First-principles data

formula  space group  functional  result
orthorhombic CeLiCsO3  Cmcm  DFT-r2SCAN  volume 17.6 Å³ per atom
Hf2VAl3  P63/mmc  DFT-r2SCAN  mean Bader basin volume (Hf) 17.6 Å³; mean Bader basin volume (V) 16.0 Å³; mean Bader basin volume (Al) 17.7 Å³
tetragonal Ga3CuPt4La2  P-4m2  DFT-r2SCAN  shear modulus 29.5 GPa; Young's modulus 82.3 GPa; Poisson ratio 0.39; density 11.6 g/cm³; hydrostatic bulk modulus 130 GPa; universal anisotropy index 0.83
Pt2VAl  P4/mmm  DFT-r2SCAN  volume 14.4 Å³ per atom
Sr3AlN3  P63/m  DFT-r2SCAN  mean Bader charge (Sr) 1.43 e; mean Bader charge (Al) 2.23 e; mean Bader charge (N) -2.18 e
hexagonal Bi2FeSc6  P-62m  DFT-r2SCAN  site moments (Fe) 2.41 μB
TlBi2NiO6  R3  r2SCAN+U  energy of formation -1.08 eV per atom
tetragonal Zn9Cu4Sr  I4/mcm  DFT-r2SCAN  colour CIELAB (L*) 83; colour CIELAB (a*) 1; colour CIELAB (b*) 0.00; colour CIELAB (C*) 1
monoclinic Ga3PdMg  P21/c  DFT-r2SCAN  states at the Fermi level per eV per atom of its element (Pd 4d) 0.17; states at the Fermi level per eV per atom of its element (Ga 4s) 0.10; states at the Fermi level per eV per atom of its element (Ga 4p) 0.28
orthorhombic PtHf3N  Cmcm  DFT-r2SCAN  mean Bader basin volume (Hf) 14.3 Å³; mean Bader basin volume (Pt) 27.2 Å³; mean Bader basin volume (N) 12.3 Å³
orthorhombic SnAuPdRh  Pmmm  DFT-r2SCAN  permittivity at 633 nm (ε1) -3.4; permittivity at 633 nm (ε2) 21
triclinic V4FeO12  P1  DFT-HSE06  calculated band gap 2.71 eV
tetragonal AgPd2La2  P4/mbm  DFT-r2SCAN  bulk modulus 73 GPa
rhombohedral Ga2HgBaCl8  R-3  r2SCAN+rVV10 shifted to the HSE06 gap  refractive index at 589 nm (across c) 1.81; refractive index at 589 nm (along c) 1.83
NaAgHfCl6  P-31c  r2SCAN+rVV10  energy of formation -1.84 eV per atom
trigonal Ru2MgBaO8  P-3  r2SCAN shifted to the HSE06 gap  calculated onset above band gap 0.05 eV; onset of direct absorption at 10 per μm 2.81 eV; direct absorption at 589 nm 0.00 per μm; efficiency of an ideal solar cell 0.5 μm thick by direct absorption 8.3 %
tetragonal TlPd5Te  P4/mmm  DFT-r2SCAN  states at the Fermi level per eV per atom of its element (Pd 4d) 0.29; states at the Fermi level per eV per atom of its element (Tl 6s) 0.035; states at the Fermi level per eV per atom of its element (Tl 6p) 0.31; states at the Fermi level per eV per atom of its element (Te 5s) 0.086; states at the Fermi level per eV per atom of its element (Te 5p) 0.47
W2Rh3Ir3  P-6m2  DFT-r2SCAN  shear modulus 178 GPa; Young's modulus 457 GPa; Poisson ratio 0.28; density 18.3 g/cm³; hydrostatic bulk modulus 348 GPa; universal anisotropy index 0.08
LaRhS3  Pnma  DFT-r2SCAN  distance to the next valence band 0.00 eV
Mn7Ru6  C2  DFT-r2SCAN  mean Bader charge (Mn) 0.34 e; mean Bader charge (Ru) -0.40 e
cubic AgNiY4  F-43m  DFT-r2SCAN  energy of formation -0.25 eV per atom
orthorhombic ScYSe3  Imm2  DFT-HSE06  calculated least direct gap 2.37 eV; calculated band gap with spin-orbit coupling 1.57 eV; calculated least direct gap with spin-orbit coupling 2.28 eV
MgZn3Se4  P-43m  DFT-HSE06  calculated band gap 2.64 eV
rhombohedral Pa3PtCs2O12  R-3m  DFT-r2SCAN  mean electron mass 4.00 electron masses
orthorhombic Pd4ScY3  Pmmm  DFT-r2SCAN  mean Bader basin volume (Y) 15.3 Å³; mean Bader basin volume (Sc) 11.5 Å³; mean Bader basin volume (Pd) 26.7 Å³
tetragonal Ag4Sc3Y  P4/mmm  DFT-r2SCAN  field gradient Vzz (Y) -3.45 ×10²¹ V/m²; field gradient's asymmetry (Y) 0.00
rhombohedral Mg3AcP3  R-3  r2SCAN with spin–orbit coupling  valence split off energy 0.11 eV; valence spin splitting 0.00 meV; valence spin splitting coefficient α 0.00 eV Å; conduction spin splitting 0.00 meV; conduction spin splitting coefficient α 0.00 eV Å
V12IrSi3  Pmmm  DFT-r2SCAN  interband ε2 (3 eV) 20; interband ε2 (5 eV) 10
tetragonal Zn7MgY2  P-4m2  DFT-r2SCAN  shear modulus 19.8 GPa; Young's modulus 54.7 GPa; Poisson ratio 0.38; density 5.95 g/cm³; hydrostatic bulk modulus 76.0 GPa; universal anisotropy index 20
rhombohedral GaNaFr2F6  R-3m  DFT-r2SCAN  electrons per atom (filled shells, Ga 4s) 0.4; band centre from the valence band top (filled shells, Ga 4s) -4.41 eV; electrons per atom (filled shells, Ga 4p) 0.6; band centre from the valence band top (filled shells, Ga 4p) -2.63 eV; electrons per atom (filled shells, F 2p) 5.7; band centre from the valence band top (filled shells, F 2p) -0.99 eV
tetragonal YAs2O4Cl  P4212  DFT-r2SCAN  electron density of states mass 2.1 m_e; effective density of conduction states at 300 K 7.6e+19 per cm³; distance to the next conduction band 0.08 eV; hole mass 2.7 m_e; hole density of states mass 3.3 m_e; effective density of valence states at 300 K 1.5e+20 per cm³
ZrTiO4  P21/c  DFT-r2SCAN  mean Bader basin volume (Zr) 10.0 Å³; mean Bader basin volume (Ti) 6.9 Å³; mean Bader basin volume (O) 13.1 Å³